Simulation summary

Co3PdAg5Sn3 (space group P3m1, No. 156) was studied in PBEsol (remark: doubtful: the cell and its end members may not have kept one structure), where its energy of mixing ΔE_mix (reference states: Co4Ag5Sn3 and Pd4Ag5Sn3, both in space group P3m1) equals 20.44 meV per atom.